We ran r2SCAN+rVV10 on tricarbonyl(trimethylenemethane)ruthenium adsorbed on a full inhibitor layer of benzoic acid (bound by PhCOOH → C7H5O2* + ½ H2; 1.9 per nm²), less one molecule per cell, on clean ruthenium (0001) surface (1.57 nm² cell) (remark: not checked against measurements) and found that its molecular adsorption energy, E(surface + molecule) − E(surface) − E(molecule) is -4.01 eV.

We ran transition-state theory on optB88-vdW//r2SCAN+rVV10 on HfCl4 adsorbed on a full inhibitor layer of phenylphosphonic acid (bound by PhPO3H2 + OH* → PC6H6O3* + H2O; 3.4 per nm²), less one molecule per cell, on amorphous SiO2 with 4.1 OH per nm² (1.45 nm² cell, gas at 10 Pa) (remark: not checked against measurements; one patch of a glass that a learned potential made; the slab has a lower form; with estimated vibrations) and found that its log10 of the equilibrium site occupancy (fraction of sites) by the intact molecule at 250 °C, neglecting reactions is 0.0.

We ran HSE06-D3(BJ)//r2SCAN+rVV10 on the reaction Hf(NMe2)4 → HfC8H24N4(H)* (in which the surface's O-H bond parts, with what it took from the surface in brackets; Hf(NMe2)4 = tetrakis(dimethylamido)hafnium) at a full inhibitor layer of HCOOH (bound by HCOOH + OH* → CHO2* + H2O; 6.7 per nm²), less one molecule per cell, on amorphous HfO2 with 6.7 OH per nm² (1.19 nm² cell) (remark: not checked against measurements; an unconfirmed saddle; one patch of a glass that a learned potential made) and found that its transition-state energy relative to the separated reactants is -0.15 eV and its ΔE‡ (from the adsorbed state) is 1.14 eV.

When the reaction HfCp2Me2 → Hf(C5H5)2Me* + Me* (HfCp2Me2 = bis(cyclopentadienyl)dimethylhafnium) at a full inhibitor layer of acetic acid (bound by AcOH → C2H3O2* + ½ H2; 6.7 per nm²), less one molecule per cell, on bare Cu(111) (1.48 nm² cell) is calculated with r2SCAN+rVV10 (remark: not checked against measurements; an unconfirmed saddle; the inhibitors move aside, over an unknown barrier), the transition-state energy relative to the separated reactants is 0.93 eV, the ΔE‡ (from the adsorbed state) is 1.52 eV and the TS energy on the inhibited surface relative to that on the uninhibited surface, each at its best site is 1.29 eV.

We ran optB88-vdW//r2SCAN+rVV10 on the reaction TiBr4 → TiBr3* + Br* on bare (100) face of TiN (1.16 nm² cell) (remark: not checked against measurements) and found that its adsorbed-product state energy with respect to the isolated reactants is -3.08 eV.

When HfCl4 adsorbed on a full inhibitor layer of (dimethylamino)dimethyl(3,3,3-trifluoropropyl)silane (bound by SiMe2(C2H4CF3)(NMe2) → SiC6H13NF3* + CH3*; 1.3 per nm²), less one molecule per cell, on clean tungsten (110) surface (1.48 nm² cell) is calculated with optB88-vdW//r2SCAN+rVV10 (remark: not checked against measurements), the molecular adsorption energy, E(surface + molecule) − E(surface) − E(molecule) is -2.63 eV.